{"compound": "Y2Ni2O3S3", "space_group": "P-4m2", "method": "PBEsol", "atomic volume [Å³/atom]": 14.5}
{"compound": "tetragonal MgZnCl₄", "space_group": "P4̄m2", "system": "-2% uniaxial deformation along [110]", "method": "PET-MAD-S 1.6+D3(BJ) (machine-learned potential)", "atomic volume [Å³/atom]": 24.6}
{"compound": "orthorhombic TaNb₃Sb₄", "space_group": "Pmm2", "system": "under 1.5 GPa", "method": "PET-OMAD-S (machine-learned potential)", "atomic volume [Å³/atom]": 20.5}
{"compound": "trigonal WTaSe₂Te₂", "space_group": "P3m1", "method": "PBE+D3(BJ)", "atomic volume [Å³/atom]": 22.8}